Simulation summary

[PET-OMAD-S (machine-learned potential)] HfZnN2 (space group P3m1, no. 156): heat of formation = -1.12 eV atom⁻¹
[LDA] LaSbS2F2 (space group Pmn2_1, no. 31) (remark: doubtful: it includes the strain energy of another functional's geometry): heat of formation = -2.30 eV atom⁻¹
[HSE06] LuNaKCsF6 (space group I-4, no. 82): heat of formation = -3.43 eV atom⁻¹
[rVV10] TeAsI (space group P3m1, no. 156): heat of formation = -0.31 eV atom⁻¹
[PBEsol] Sc2S3 (space group C2/m, no. 12): heat of formation = -1.97 eV atom⁻¹; vs experimental value: Sc2S3 (Fddd): formation enthalpy = -2.4284 eV/atom (298 K)
[SevenNet-l3i5+D3(BJ) (machine-learned potential)] ZnHgSi2O6 (space group R3): heat of formation = -1.76 eV atom⁻¹
[LDA] Ti2WSi2 (space group P4/mbm): heat of formation = -0.75 eV atom⁻¹
[PET-OMat-S (machine-learned potential)] LaAlSe2 (space group Pmn21): heat of formation = -1.34 eV atom⁻¹